DFT results

We ran HSE06 on r²SCAN geometries on an O atom (bonded to 1 Ga and 2 Zn; 3.99 Å from the defect) at interstitial H (charge +1; as a hydroxyl; nearest metals In at 2.6 Å, In at 2.7 Å, In at 2.7 Å, Zn at 2.8 Å and Ga at 3.2 Å) in amorphous In-Ga-Zn oxide (In:Ga:Zn = 2:1:1) (remark: such values missed their lab check; a learned potential made the glass) and found that its ¹⁷O QCC (C_Q) is -4.91 MHz. We ran LAK on r²SCAN geometries on an O atom (bonded to 2 In and 2 Ga; 3.28 Å from the defect) at an O vacancy (charge +2; the missing O was bonded to 1 In, 1 Ga and 2 Zn; nearest metals Zn at 1.9 Å, Ga at 2.1 Å, Zn at 2.5 Å, In at 3.0 Å and Ga at 3.1 Å) in amorphous InGaZnO4 (a-InGaZnO4) (remark: such values missed their lab check; a learned potential made the glass; the sign means little, as η is near 1) and found that its ¹⁷O QCC (C_Q) is -3.05 MHz. We ran r2SCAN on an O atom (bonded to 2 In and 2 Zn; 3.39 Å from the defect) at an O vacancy holding one H (charge -1; as H on metal; the missing O was bonded to 1 In and 3 Zn; nearest metals Zn at 1.5 Å, Zn at 1.8 Å, In at 2.0 Å, Zn at 2.5 Å and Zn at 3.1 Å) in amorphous In-Zn oxide (In:Zn = 1:3) (remark: such values missed their lab check; a learned potential made the glass; it may ionize in a larger cell; metals trap two of the electrons, and in HSE06 such forms are almost never as stable as charge +1; the sign means little, as η is near 1) and found that its ¹⁷O QCC (C_Q) is 1.94 MHz and its quadrupolar asymmetry parameter ηQ is 0.98. When an O atom (bonded to 3 In and 1 Ga; 2.63 Å from the defect) at interstitial H (charge +1; as a hydroxyl; nearest metals Zn at 2.4 Å, In at 2.5 Å, In at 2.6 Å, In at 2.7 Å and In at 2.7 Å) in non-crystalline In–Ga–Zn oxide with [In]:[Ga]:[Zn] = 4:1:1 is calculated with HSE06 on r²SCAN geometries (remark: such values missed their lab check; a learned potential made the glass), the ¹⁷O QCC (C_Q) is 2.86 MHz. When an O atom (bonded to 2 In and 1 Ga; 3.26 Å from the defect) at interstitial H (charge +1; as a hydroxyl; nearest metals In at 2.3 Å, Ga at 2.6 Å, In at 2.6 Å, In at 2.7 Å and Ga at 2.9 Å) in non-crystalline In–Ga–Zn oxide with [In]:[Ga]:[Zn] = 2:2:1 is calculated with HSE06 on r²SCAN geometries (remark: such values missed their lab check; a learned potential made the glass), the ¹⁷O QCC (C_Q) is 5.84 MHz. We ran HSE06 on r²SCAN geometries on an O atom (bonded to 1 Ga and 3 Zn; to 1 Ga and 2 Zn without the defect; 2.68 Å from the defect) at an O vacancy (charge +2; the missing O was bonded to 3 Ga; nearest metals Ga at 1.7 Å, Ga at 1.9 Å, Zn at 3.1 Å, Zn at 3.3 Å and Ga at 3.4 Å) in amorphous In-Ga-Zn oxide (In:Ga:Zn = 1:3:2) (remark: such values missed their lab check; a learned potential made the glass; includes a lasting rearrangement of the glass) and found that its ¹⁷O QCC (C_Q) is 3.74 MHz. When an O atom (bonded to 1 In and 4 Zn; to 1 In and 3 Zn without the defect; 2.76 Å from the defect) at an O vacancy holding two H (charge +2; as one H on metal and a hydroxyl; the missing O was bonded to 1 In and 3 Zn; nearest metals Zn at 1.9 Å, Zn at 2.0 Å, Zn at 2.4 Å, In at 2.6 Å and Ga at 3.1 Å) in amorphous In-Ga-Zn oxide (In:Ga:Zn = 1:1:4) is calculated with HSE06 on r²SCAN geometries (remark: such values missed their lab check; a learned potential made the glass), the ¹⁷O QCC (C_Q) is 3.71 MHz. When an O atom (bonded to 2 In and 1 Ga; 2.76 Å from the defect) at interstitial H (charge +1; as a hydroxyl; nearest metals In at 2.7 Å, In at 2.7 Å, In at 2.7 Å, Ga at 3.0 Å and In at 3.3 Å) in amorphous indium gallium oxide with an atomic In:Ga ratio of 1:1 is calculated with HSE06 on r²SCAN geometries (remark: such values missed their lab check; a learned potential made the glass), the ¹⁷O QCC (C_Q) is -3.18 MHz.